Task: estimate the GGA-PBE result for Br1 Ca2 Cl5 Cs2 (I4/mmm, no. 139).
Answer: speed of sound (shear waves, polycrystal) 2.085 km s⁻¹ and Θ<sub>D</sub> (elastic) 213.9 K

Task: estimate the GGA-PBEsol result for the (001) surface of orthorhombic NiGe (Pnma) (5.7 Å film).
Answer: specific surface energy 1.6 J/m2

Task: estimate the PBE0+D3(BJ) result for a 2D form of Br3 F3 Sc2 (R3, no. 146) (2-layer) (remark: doubtful).
Answer: IP 6.4 eV

Q: What does PET-OMat-S+D3(BJ) (machine-learned potential) give for Sb2SeSI2 (Pmc21)?
A: The formation energy per atom is -0.5 eV atom⁻¹.

Task: estimate the r²SCAN result for the (100) surface plane of Pb3 S1 Te2 (I4/mmm, no. 139) (film thickness 6.7 Å) (remark: doubtful: it includes the strain energy of another functional's geometry).
Answer: specific surface energy 0.4 J/m2

Q: What does MACE-MPA-0 (machine-learned potential) give for Ge2 Ir1 Pt1 (Pmn2<sub>1</sub>, no. 31)?
A: The formation energy per atom is -0.4 eV atom⁻¹.

Task: estimate the GGA-PBE result for the (110) surface of CoCuAl (F-43m) (5.8 Å film) (remark: doubtful).
Answer: net magnetization 0.2 μB/atom

Task: estimate the MACE-MPA-0 (machine-learned potential) result for Cu4 Na1 O3 S1 (P3m1, no. 156).
Answer: formation energy per atom -0.5 eV atom⁻¹

Q: What does PW91 give for a 2D form of S2 Se1 Sn1 Te1 Zr1 (remark: doubtful: it includes the strain energy of another functional's geometry)?
A: The ΔE<sub>mix</sub> vs. isostructural 2D ZrSnS<sub>2</sub>Se<sub>2</sub> and 2D ZrSnS<sub>2</sub>Te<sub>2</sub> is -0.059 meV atom⁻¹.

Task: estimate the GGA-PBE result for a neutral Al vacancy (site 2 of 3) in Al3 Ga2 In1 N6 (Cm, no. 8) (supercell of 24 atoms).
Answer: total magnetic moment per cell 2.934 Bohr magnetons and maximum site-projected spin moment 0.482 Bohr magnetons

Task: estimate the PBEsol+D3(BJ) result for the (010) surface of Si2N2O (Cmc21) (8.3 Å film).
Answer: conduction band minimum below the vacuum level 3.5 eV

Q: What does GGA-PBEsol give for Br2 Cl1 Cs1 Sr1 (Pm, no. 6)?
A: The volume per atom is 39 Å³ per atom.